{"compound": "Li6BiAs", "space_group": "#123", "method": "MACE-MPA-0 (machine-learned potential)", "elastic constant C44 [GPa]": 44.44, "Poisson's ratio (Hill average)": 0.172, "longitudinal speed of sound in a polycrystal [km/s]": 3.955, "transverse speed of sound in a polycrystal [km/s]": 2.490, "elastic Debye temperature [K]": 319.9}
{"compound": "C5SiN8", "space_group": "#82", "method": "PET-OMat-S (machine-learned potential)", "elastic constant C44 [GPa]": 310.8, "Poisson's ratio (Hill average)": 0.241, "Vickers hardness (empirical estimate) [GPa]": 32.59, "longitudinal speed of sound in a polycrystal [km/s]": 13.14, "transverse speed of sound in a polycrystal [km/s]": 7.670, "elastic Debye temperature [K]": 1359}
{"compound": "CrAl5", "space_group": "#182", "method": "MACE-MPA-0 (machine-learned potential)", "elastic constant C44 [GPa]": 52.73, "Poisson's ratio (Hill average)": 0.253, "longitudinal speed of sound in a polycrystal [km/s]": 6.598, "transverse speed of sound in a polycrystal [km/s]": 3.793, "elastic Debye temperature [K]": 512.4}
{"compound": "TiV2Si2C5", "space_group": "R3m", "method": "MACE-MPA-0 (machine-learned potential)", "elastic constant C44 [GPa]": 72.73, "Poisson's ratio (Hill average)": 0.328, "longitudinal speed of sound in a polycrystal [km/s]": 8.817, "transverse speed of sound in a polycrystal [km/s]": 4.458, "elastic Debye temperature [K]": 659.0}
{"compound": "Sc2SSe2", "space_group": "#187", "method": "MACE-MPA-0 (machine-learned potential)", "elastic constant C44 [GPa]": 10.25}
{"compound": "La2FeAlO6", "space_group": "P4/mmm", "method": "CHGNet 0.3.0 (machine-learned potential)", "elastic constant C44 [GPa]": 81.17, "Poisson's ratio (Hill average)": 0.299, "longitudinal speed of sound in a polycrystal [km/s]": 6.560, "transverse speed of sound in a polycrystal [km/s]": 3.510, "elastic Debye temperature [K]": 514.6}
{"compound": "Hg4ZnSe5", "space_group": "#119", "method": "Stillinger-Weber (force field)", "elastic constant C44 [GPa]": 22.68}
{"compound": "moissanite-6H (carborundum)", "system": "initial symmetry P63mc", "method": "Tersoff (force field)", "elastic constant C44 [GPa]": 175.9, "measured": "C44 = 168 GPa (6H, single crystal, 298 K, mixed polytype specimen, predominantly 6H)"}